{"formula": "HfTi2Ni4Sb4", "sg": "Ama2, orthorhombic", "xc": "PET-OMat-S (machine-learned potential)", "bulk elastic modulus [GPa]": 106}
{"formula": "Ni3Au4", "sg": "I4/mmm", "xc": "PET-OMat-S (machine-learned potential)", "bulk elastic modulus [GPa]": 154}
{"formula": "Nb2Co2GeGa", "sg": "Pmc21", "xc": "MACE-MPA-0 (machine-learned potential)", "bulk elastic modulus [GPa]": 183}
{"formula": "CsKZn2P2", "sg": "P-3m1, trigonal", "case": "on the lattice of CsKZn2As2", "xc": "DFT (PBEsol)", "bulk elastic modulus [GPa]": 26}
{"formula": "Ag4Zn5Al", "sg": "P4/mmm, tetragonal", "xc": "MACE-MPA-0 (machine-learned potential)", "bulk elastic modulus [GPa]": 76}
{"formula": "Co4AgTi5", "sg": "P4/mmm, tetragonal", "xc": "DFT (PBEsol)", "bulk elastic modulus [GPa]": 162}
{"formula": "platinum(IV) selenide (PtSe2)", "sg": "R-3m, rhombohedral", "xc": "DFT-LDA", "bulk elastic modulus [GPa]": 55}
{"formula": "Cr8N", "sg": "P42/mnm, tetragonal", "case": "on the lattice of V8N", "xc": "r2SCAN meta-GGA", "bulk elastic modulus [GPa]": 146}